Calculated properties

crystal	symmetry	method	remark	theoretical energy band gap [eV]
CaSmBi$_{2}$	R$\bar{3}$m	GGA-PBEsol	4f levels left out	0.0
Na$_{2}$MgSiS$_{4}$	I$\bar{4}$2m	HSE	-	4.3